Simulation summary

## SrCd2Br6 in P-31m, No. 162
rev-vdW-DF2 results
energy of formation: -1.28 eV/atom

## NdCoGe3 in I4mm
r2SCAN meta-GGA results
energy of formation: -0.52 eV/atom

## Rb2Ba5Au10Sn2 in R-3m, No. 166, NSP calculation
DFT (PBE) results
energy of formation: -0.64 eV/atom

## PdAuTe2 in P4/mmm
r²SCAN+rVV10 results
energy of formation: -0.04 eV/atom

## TbNi2B5C in Imm2, No. 44
r2SCAN meta-GGA results
energy of formation: -0.26 eV/atom

## TaSeS in P3m1, No. 156
r²SCAN+D4 results
energy of formation: -1.04 eV/atom

## Th2CN in R-3m, No. 166
DFT (PBE) results
energy of formation: -0.93 eV/atom

## GeSi7C8 in Pm, No. 6
r2SCAN meta-GGA results
energy of formation: -0.21 eV/atom

## Si7P6S2 in Immm, No. 71
r2SCAN meta-GGA results
energy of formation: -0.26 eV/atom

## MoSbAs in C2/m, No. 12
r2SCAN meta-GGA results
energy of formation: -0.14 eV/atom

## CuBS2 in I-42d, No. 122
r²SCAN+rVV10 results
energy of formation: -0.46 eV/atom

## BaSrPtSb in F-43m, No. 216
r²SCAN+rVV10 results
energy of formation: -0.80 eV/atom

## SrCaZnF6 in Cmc2_1, No. 36
DFT-LDA results
energy of formation: -3.61 eV/atom

## Na2ThP2 in P-3m1
r2SCAN meta-GGA results
energy of formation: -1.05 eV/atom

## ErNi2As2 in I4/mmm
DFT-LDA results
energy of formation: -0.82 eV/atom

## Li8Pd5H6 in I4/mmm, No. 139
r2SCAN meta-GGA results
energy of formation: -0.43 eV/atom

## Zr3TiAs4 in Pm-3m
r²SCAN+rVV10 results
energy of formation: -1.18 eV/atom

## Ni7Cd2B7 in Imma, No. 74
r2SCAN meta-GGA results
energy of formation: -0.18 eV/atom

## cesium zirconate in Cmc2_1, No. 36
r2SCAN meta-GGA results
energy of formation: -2.59 eV/atom

## IrTe2 in P-3m1
r2SCAN meta-GGA results
energy of formation: -0.31 eV/atom

## α-aluminum fluoride in R-3c, No. 167
r²SCAN+rVV10 results
energy of formation: -3.91 eV/atom
lab value: formation enthalpy = -1504 kJ/mol (298 K)

## LaCoSi3 in I4mm, No. 107
r2SCAN meta-GGA results
energy of formation: -0.62 eV/atom

## lithium tellurate in C2/c, No. 15
r2SCAN meta-GGA results
energy of formation: -1.68 eV/atom

## NaCaSb3O9 in R-3
r2SCAN meta-GGA results
energy of formation: -1.97 eV/atom

## RbScCl2F2 in P4/mmm, No. 123, NSP calculation
r2SCAN meta-GGA results
energy of formation: -3.22 eV/atom

## half-Heusler hafnium nickel tin in F-43m, No. 216
r2SCAN meta-GGA results
energy of formation: -0.68 eV/atom

## potassium tetrachloroborate in Cmcm, No. 63
r²SCAN+rVV10 results
energy of formation: -1.57 eV/atom

## YbCo2Ge2 in I4/mmm, No. 139
r2SCAN meta-GGA results
energy of formation: -0.47 eV/atom

## Tl2Cu2SiS4 in Ibam, No. 72
r²SCAN+rVV10 results
energy of formation: -0.55 eV/atom

## LaGeSbO6 in P312, No. 149
r²SCAN+rVV10 results
energy of formation: -2.42 eV/atom

## KLi5O3 in P2_1/m, No. 11
r²SCAN+rVV10 results
energy of formation: -1.83 eV/atom

## YMo2 in Fd-3m, No. 227
DFT (PBE) results
energy of formation: 0.11 eV/atom